First-principles data

r2SCAN+U shifted to the HSE06 gap run on Er2Co(SO4)2(TeO3)2 (P-1) (remark: 4f levels left out) finished: direct-transition absorption onset at α = 1 × 10⁴ cm⁻¹ = 5.22 eV, calculated offset of the absorption onset above the band gap = 0.45 eV, direct-transition absorption onset at α = 10 × 10⁴ cm⁻¹ = 6.10 eV, 589 nm absorption coefficient due to k-conserving transitions = 0.00 per μm, ideal solar cell efficiency for a 0.5 μm thick absorber with direct absorption only = 0.0 %